First-principles data

1. Ga2Si2O7 in C2/c: an optimally tuned hybrid with spin-orbit coupling calculated E_g 7.69 eV
2. Sr3EuRhO6 in R-3c: DFT-r2SCAN largest local moment 6.05 Bohr magnetons, magnetisation μ_0M 0.00 T, E(lowest non-FM order) − E(FM) -3 meV per magnetic atom